Simulation summary

1. a-SiO2 (1.4 free OH nm⁻²), etch step (*O)2SiF2 + HCl(g) → (*O)SiClF2 + *OH (HCl breaking the Si-O back bond; once the site has reacted with 1 HF), cleavage of the 1.60 Å bond of the Si initially coordinated by F at 1.58 and 1.58 Å and O at 1.59 and 1.60 Å, cell area 1.45 nm²: HSE06-D3(BJ)//r²SCAN+rVV10 with a CCSD(T) cluster correction (remark: not checked against measurements; one patch of a glass that a learned potential made; one site of one small amorphous model; the surface is metastable, as it has a lower form) pre-reaction adsorption energy (negative = favorable) -0.33 eV, reaction energy from separated reactants to product 0.27 eV
2. clean Si(111)-2×2 with adatoms, reaction SiH3Cl(g) → SiH3* + Cl* (dissociative adsorption; SiH3 goes to the Si rest atom and Cl to the Si adatom) at an adatom and the nearest rest atom (bare Si and bare Si), 1.54 nm² cell: RPBE//r²SCAN+rVV10 (remark: not checked against measurements) adsorption energy prior to reaction (negative values indicate binding) 0.16 eV, reaction energy relative to the separated reactants -1.50 eV